First-principles data

| Compound | Space group | Case | Functional | Remark | Result |
|---|---|---|---|---|---|
| orthorhombic SrCaAuSi₃ | Fmmm | point defect Sb(Si) (site 1 of 2), 1 in 12 | PBEsol | - | N(E) within ~0.4 eV of EF 0.261 states/eV per atom |
| orthorhombic Sc₂ZnAl₃ | Pmm2 | - | PBEsol | - | N(E) within ~0.4 eV of EF 0.497 states/eV per atom; Hill-averaged shear modulus GH 71.83 GPa; Young's modulus E in the Hill approximation 169.8 GPa; Hill-averaged Poisson ratio 0.182 |
| hexagonal Ti₅Ge₃ | P6₃/mcm | point defect Si(Ge), 1 in 12 | r²SCAN | - | N(E) within ~0.4 eV of EF 0.668 states/eV per atom |
| trigonal Hf₃NbS₈ | P3̄m1 | point defect Vac(S)⁰ (site 2 of 4), 36-atom cell | r2SCAN+rVV10 | - | N(E) within ~0.4 eV of EF 0.192 states/eV per atom |
| alpha-Ta₂C | - | point defect Cd(Ta), 1 in 18 | PBEsol | - | N(E) within ~0.4 eV of EF 0.322 states/eV per atom |
| tetragonal Hf₂Si | I4/mcm | point defect Ru(Hf), 1 in 16 | HSEsol | - | N(E) within ~0.4 eV of EF 0.371 states/eV per atom |
| SnSTe | R3m | neutral S vacancy (site 1 of 2), 24-atom cell | PBEsol | - | N(E) within ~0.4 eV of EF 0.423 states/eV per atom |
| tetragonal W₂FeB₂ | P4/mbm | point defect C(B), 1 in 12 | LDA | - | N(E) within ~0.4 eV of EF 0.598 states/eV per atom; near-EF spin polarization -34.51 %; net spin magnetisation per cell 8.559 μ_B; highest spin magnetic moment among all atomic sites 1.350 μ_B |
| rhombohedral NaZr₂AsTe₂ | R3̄m | point defect Hf(Zr), 1 in 8 | r2SCAN+SOC | - | N(E) within ~0.4 eV of EF 0.293 states/eV per atom |
| tetragonal BaCaGa | P4/nmm | point defect Oᵢ⁰, 24-atom cell | r²SCAN | - | N(E) within ~0.4 eV of EF 1.145 states/eV per atom |
| Co3PtAl4 | P4/mmm | Ir substituting for Co (site 3 of 3), 1 in 12 | HISS | - | N(E) within ~0.4 eV of EF 0.206 states/eV per atom |
| tetragonal Nb₂Pd₉Zn | P4/mmm | point defect Zn(Nb)⁰, 24-atom cell | PBEsol | doubtful: the average over energy may be far from the value at the Fermi level itself, and can even change the other way | N(E) within ~0.4 eV of EF 0.549 states/eV per atom |
| Sr2ScIr4Ge3 | P-4m2 | Al substituting for Ge (4-fold site), 1 in 12 | HSE06 | - | N(E) within ~0.4 eV of EF 0.280 states/eV per atom |
| tetragonal Mo₁₀B₄AsP | I422 | - | r²SCAN | - | N(E) within ~0.4 eV of EF 0.635 states/eV per atom; Hill-averaged shear modulus GH 123.1 GPa; Young's modulus E in the Hill approximation 322.2 GPa; alloy formation enthalpy from the I4/mcm parent compounds Mo₅B₂P and Mo₅B₂As 1.239 meV per atom; Hill-averaged Poisson ratio 0.309; vL (polycrystal) 6.975 km/s |
| Ru3CoRh2Al6 | Cmmm | neutral Al vacancy (14-fold site), 36-atom cell | r²SCAN | - | N(E) within ~0.4 eV of EF 0.563 states/eV per atom |
| orthorhombic Sc₄BiSe₃ | Pmmm | point defect Hᵢ⁰, 32-atom cell | r²SCAN | - | N(E) within ~0.4 eV of EF 0.566 states/eV per atom |
| tetragonal La₂Pd₄GeAs₃ | P4̄m2 | - | r2SCAN+SOC | - | N(E) within ~0.4 eV of EF 0.410 states/eV per atom |
| rhombohedral Hf₂CrMn₃ | R3̄m | point defect Ti(Mn), 1 in 12 | r²SCAN | doubtful | N(E) within ~0.4 eV of EF 0.708 states/eV per atom; near-EF spin polarization -3.18 %; net spin magnetisation per cell 12.38 μ_B; highest spin magnetic moment among all atomic sites 2.933 μ_B |
| tetragonal Mg₃La₄Y | P4/mmm | point defect Lu(Y), 1 in 4 | r²SCAN | - | N(E) within ~0.4 eV of EF 1.145 states/eV per atom |
| Sr3Zn11 | C2/m | neutral Zn vacancy (site 3 of 4), 28-atom cell | HSE03 | - | N(E) within ~0.4 eV of EF 0.399 states/eV per atom |
| hexagonal Y₆GaSn₂ | P6̄2m | - | r2SCAN+rVV10 | - | N(E) within ~0.4 eV of EF 1.206 states/eV per atom |
| rhombohedral YFeGe₂ | R3̄m | point defect Ge(Fe)⁰, 32-atom cell | optB86b-vdW | not the ground state | N(E) within ~0.4 eV of EF 0.741 states/eV per atom; near-EF spin polarization -26.22 %; net spin magnetisation per cell 6.224 μ_B; highest spin magnetic moment among all atomic sites 1.486 μ_B |
| rhombohedral Ti₂Si₂MoC₅ | R3m | - | HSE12s | - | N(E) within ~0.4 eV of EF 0.249 states/eV per atom |
| tetragonal Sr₃Nb₂O₇ | I4/mmm | - | optB88-vdW | - | N(E) within ~0.4 eV of EF 0.231 states/eV per atom |
| trigonal YSc₃Zn₈ | P3m1 | - | LDA | - | N(E) within ~0.4 eV of EF 0.852 states/eV per atom |
| hexagonal Zr₂V₃Ru | P6₃/mmc | - | BLYP | - | N(E) within ~0.4 eV of EF 1.082 states/eV per atom |
| cubic Ba₂As | Fm3̄m | point defect Vac(Ba)⁰, 24-atom cell | PBEsol | - | N(E) within ~0.4 eV of EF 0.713 states/eV per atom |
| hexagonal Ti₃Sn | - | point defect Mg(Sn), 1 in 6 | mBEEF | - | N(E) within ~0.4 eV of EF 1.085 states/eV per atom |
| tetragonal CaAgZnSi₂ | I4̄m2 | point defect Vac(Ag)⁰, 25-atom cell | r2SCAN-L | - | N(E) within ~0.4 eV of EF 0.236 states/eV per atom |
| Os4Ga | I4/m | - | PBEsol | - | N(E) within ~0.4 eV of EF 0.959 states/eV per atom |
| IrCu8 | I4/mmm | - | r²SCAN | - | N(E) within ~0.4 eV of EF 0.471 states/eV per atom |
| rhombohedral LaPd₂Ga | R3̄m | - | BEEF-vdW | - | N(E) within ~0.4 eV of EF 0.593 states/eV per atom |